{"compound": "C7H5NS5", "space_group": "P-1", "system": "-1% uniaxial strain along [100]", "method": "HSE06+D3(BJ)", "theoretical Eg [eV]": 1.72}
{"compound": "SnScO", "space_group": "P4/nmm, tetragonal", "method": "MACE-MPA-0 (machine-learned potential)", "average volume per atom [Å3/atom]": 18.3}
{"compound": "MgPb₃S₄", "space_group": "Cmmm, orthorhombic", "method": "mBJ", "hole effective mass (harmonic mean over directions) [m0]": 0.163, "50th-percentile optical transition energy [eV]": 4.195}
{"compound": "Fe₂Te", "space_group": "C2/m, monoclinic", "method": "PET-OMat-S (machine-learned potential)", "bulk modulus [GPa]": 65}
{"compound": "PbLi₂F₆", "space_group": "R3, rhombohedral", "method": "PBEsol+D3", "Voigt–Reuss–Hill shear modulus [GPa]": 17.53, "VRH-averaged elastic modulus E [GPa]": 44.56, "elastic tensor component C11 [GPa]": 69.61, "elastic tensor component C12 [GPa]": 28.80, "elastic tensor component C13 [GPa]": 16.58}
{"compound": "AlMo₄GeC₂", "space_group": "P6̄m2, hexagonal", "system": "+2.4% biaxial strain in the (10-10) plane", "method": "HSE", "DOS within ~0.2 eV of EF [states/eV per atom]": 0.457, "strain energy per atom [meV atom⁻¹]": 19.05, "mean biaxial stress (tension positive) [GPa]": 9.220}
{"compound": "CoHfSi", "space_group": "R3̄m, rhombohedral", "method": "GGA-PBEsol", "average volume per atom [Å3/atom]": 15.8}
{"compound": "CO₂", "space_group": "Pa3̄, cubic", "method": "DFT-LDA", "remark": "doubtful: the pseudopotential, basis or grid may have caused an error", "theoretical smallest direct gap [eV]": 7.738}
{"compound": "HfSc₂CaO₆", "space_group": "P6̄m2, hexagonal", "method": "r²SCAN", "50th-percentile optical transition energy [eV]": 7.682}
{"compound": "Sn₂MoS₄Se₂", "space_group": "P3̄m1, trigonal", "method": "rev-vdW-DF2", "DOS within ~0.2 eV of EF [states/eV per atom]": 0.315}
{"compound": "trigonal Se", "space_group": "P3₁21, trigonal", "method": "vdW-DF2", "electron effective mass [m0]": 0.20}
{"compound": "Ni₃VSi₂", "space_group": "P6̄m2, hexagonal", "method": "optB88-vdW", "theoretical Eg [eV]": 0.00}
{"compound": "Au₄HfMg₃", "space_group": "P4/mmm, tetragonal", "method": "OFR2", "average volume per atom [Å3/atom]": 17.6}
{"compound": "Hf₄N₃", "space_group": "R3̄m, rhombohedral", "method": "r²SCAN", "average volume per atom [Å3/atom]": 13.1}
{"compound": "Li₂MgSiTe₄", "space_group": "I4̄2m, tetragonal", "method": "PET-MAD-S 1.6 (machine-learned potential)", "average volume per atom [Å3/atom]": 30.2}
{"compound": "V2Ti3Si4", "space_group": "P21/c", "system": "+1.5% biaxial strain in the (001) plane", "method": "r²SCAN", "average volume per atom [Å3/atom]": 14.7}